When HfNb2Al2C2 in P-3m1 is calculated with DFT-r2SCAN, the D_calc is 7.30 g/cm3, the formation energy with respect to competing phases is 164 meV per atom, the E_coh is 6.51 eV/atom and the Fermi-level density of states is 0.33 per eV per atom. We ran DFT-r2SCAN on Hf6Sb2N in P2_12_12 and found that its D_calc is 11.90 g/cm3, its formation energy with respect to competing phases is 136 meV per atom, its E_coh is 6.01 eV/atom and its Fermi-level density of states is 0.54 per eV per atom. When Ba16Sr7HgU8O48 in I4/mmm is calculated with DFT-r2SCAN, the D_calc is 6.68 g/cm3, the formation energy with respect to competing phases is 74 meV per atom and the E_coh is 6.02 eV/atom. When WNi6Sn in P2_1/m is calculated with DFT-r2SCAN, the D_calc is 11.28 g/cm3, the E_coh is 4.97 eV/atom and the Fermi-level density of states is 0.556 per eV per atom. When CoNi4Zn2Ga2Ge2 in Immm is calculated with DFT-r2SCAN, the D_calc is 8.53 g/cm3, the E_coh is 3.82 eV/atom and the Fermi-level density of states is 0.425 per eV per atom. We ran r²SCAN+rVV10 on CdZnTe2 in R3m and found that its D_calc is 5.74 g/cm3, its formation energy with respect to competing phases is 21 meV per atom and its E_coh is 2.51 eV/atom. When HfNbO4 in C2/c is calculated with DFT-r2SCAN, the D_calc is 8.34 g/cm3, the formation energy with respect to competing phases is 91 meV per atom and the E_coh is 7.24 eV/atom. We ran r²SCANh on Ca16Ti15TeO48 in P1 and found that its D_calc is 4.16 g/cm3 and its formation energy with respect to competing phases is 28 meV per atom. We ran DFT-r2SCAN on CdIn3GeN5 in P2_1 and found that its D_calc is 6.83 g/cm3, its formation energy with respect to competing phases is 8 meV per atom and its E_coh is 3.71 eV/atom. When TiSi2O6 in C2/m is calculated with DFT-r2SCAN, the D_calc is 3.04 g/cm3, the formation energy with respect to competing phases is 28 meV per atom and the E_coh is 6.55 eV/atom. When KBaRh3PtBi4 in P-1 is calculated with r²SCAN+rVV10, the D_calc is 10.22 g/cm3, the formation energy with respect to competing phases is 62 meV per atom, the E_coh is 4.08 eV/atom and the Fermi-level density of states is 0.55 per eV per atom. We ran DFT-r2SCAN on 15R-silicon carbide and found that its D_calc is 3.22 g/cm3, its formation energy with respect to competing phases is -300 meV per atom and its E_coh is 6.44 eV/atom. As measured, it has a density of 3.21 g/cm³ (15R). As measured, SiC (β (cubic), F-43m) has a cohesive energy of 6.34 eV per atom.